Simulation summary

When C2H4 adsorbed on the Cu(111) surface is calculated with detailed balance with unit sticking on optB88-vdW//rev-vdW-DF2 (remark: the same calculation in rev-vdW-DF2 missed its lab check on binding energies), the log10 of the rate constant for desorption in s⁻¹ at 200 °C is 11.6, the log10 of the rate constant for desorption in s⁻¹ at 300 °C is 12.2 and the log10 of the rate constant for desorption in s⁻¹ at 400 °C is 12.6.
When MoOF3 adsorbed on Mo(111) is calculated with detailed balance with unit sticking on RPBE//rev-vdW-DF2 (remark: the same calculation in rev-vdW-DF2 missed its lab check on binding energies; some starts fell apart, so it may be short-lived), the log10 of the rate constant for desorption in s⁻¹ at 200 °C is -23.5, the log10 of the rate constant for desorption in s⁻¹ at 300 °C is -16.0 and the log10 of the rate constant for desorption in s⁻¹ at 400 °C is -10.8.
When adsorbed cyclo[CH(CH2CH3)CH2CH2CH2CH2] on the Ni-terminated δ-Ni2Si(100) surface (axes b < a < c) is calculated with detailed balance with unit sticking on r²SCAN+rVV10//rev-vdW-DF2 (remark: the same calculation in rev-vdW-DF2 missed its lab check on binding energies), the log10 of the rate constant for desorption in s⁻¹ at 200 °C is 6.0, the log10 of the rate constant for desorption in s⁻¹ at 300 °C is 7.9 and the log10 of the rate constant for desorption in s⁻¹ at 400 °C is 9.2.
When C2H2 adsorbed on the Ni(111) surface is calculated with detailed balance with unit sticking on RPBE//rev-vdW-DF2 (remark: the same calculation in rev-vdW-DF2 missed its lab check on binding energies), the log10 of the rate constant for desorption in s⁻¹ at 200 °C is -3.9, the log10 of the rate constant for desorption in s⁻¹ at 300 °C is -0.3 and the log10 of the rate constant for desorption in s⁻¹ at 400 °C is 2.2.
When SiO adsorbed on the Rh(211) surface is calculated with detailed balance with unit sticking on r²SCAN+rVV10//rev-vdW-DF2 (remark: the same calculation in rev-vdW-DF2 missed its lab check on binding energies; the slab's lower magnetic state isn't used), the log10 of the rate constant for desorption in s⁻¹ at 200 °C is -31.8, the log10 of the rate constant for desorption in s⁻¹ at 300 °C is -23.4 and the log10 of the rate constant for desorption in s⁻¹ at 400 °C is -17.5.
When AlF3 adsorbed on Al/Rh-terminated RhAl(110) is calculated with detailed balance with unit sticking on RPBE//rev-vdW-DF2 (remark: the same calculation in rev-vdW-DF2 missed its lab check on binding energies), the log10 of the rate constant for desorption in s⁻¹ at 200 °C is 3.2, the log10 of the rate constant for desorption in s⁻¹ at 300 °C is 5.5 and the log10 of the rate constant for desorption in s⁻¹ at 400 °C is 7.1.
We ran detailed balance with unit sticking on optB88-vdW//rev-vdW-DF2 on molecularly adsorbed cyclohexa-1,3-diene on ruthenium (0001) (chd: 1,3-cyclohexadiene) (remark: the same calculation in rev-vdW-DF2 missed its lab check on binding energies) and found that its log10 of the rate constant for desorption in s⁻¹ at 200 °C is -6.4, its log10 of the rate constant for desorption in s⁻¹ at 300 °C is -2.1 and its log10 of the rate constant for desorption in s⁻¹ at 400 °C is 0.8.
We ran detailed balance with unit sticking on RPBE//rev-vdW-DF2 on Ru(CO)4 on the Ru/Si-terminated CsCl-type RuSi(110) surface (remark: the same calculation in rev-vdW-DF2 missed its lab check on binding energies) and found that its log10 of the rate constant for desorption in s⁻¹ at 200 °C is -0.9, its log10 of the rate constant for desorption in s⁻¹ at 300 °C is 2.4 and its log10 of the rate constant for desorption in s⁻¹ at 400 °C is 4.6.
We ran detailed balance with unit sticking on optB88-vdW//rev-vdW-DF2 on SiI4 adsorbed on Si-terminated NbSi2(10-12) (remark: the same calculation in rev-vdW-DF2 missed its lab check on binding energies; some starts fell apart, so it may be short-lived) and found that its log10 of the rate constant for desorption in s⁻¹ at 200 °C is 7.0, its log10 of the rate constant for desorption in s⁻¹ at 300 °C is 8.6 and its log10 of the rate constant for desorption in s⁻¹ at 400 °C is 9.7.
When PH3 adsorbed on the Al/Ni termination of NiAl(110) is calculated with detailed balance with unit sticking on rev-vdW-DF2 (remark: this method missed its lab check on binding energies), the log10 of the rate constant for desorption in s⁻¹ at 200 °C is 6.6, the log10 of the rate constant for desorption in s⁻¹ at 300 °C is 8.1 and the log10 of the rate constant for desorption in s⁻¹ at 400 °C is 9.1.
When CH3CHCH2 adsorbed on the Co(0001) surface is calculated with detailed balance with unit sticking on rev-vdW-DF2 (remark: this method missed its lab check on binding energies), the log10 of the rate constant for desorption in s⁻¹ at 200 °C is 5.5, the log10 of the rate constant for desorption in s⁻¹ at 300 °C is 7.6 and the log10 of the rate constant for desorption in s⁻¹ at 400 °C is 9.0.
We ran detailed balance with unit sticking on r²SCAN+rVV10//rev-vdW-DF2 on HN(CH3)2 on Si-terminated Mo5Si3(110) (remark: the same calculation in rev-vdW-DF2 missed its lab check on binding energies) and found that its log10 of the rate constant for desorption in s⁻¹ at 200 °C is 5.7, its log10 of the rate constant for desorption in s⁻¹ at 300 °C is 7.7 and its log10 of the rate constant for desorption in s⁻¹ at 400 °C is 9.0.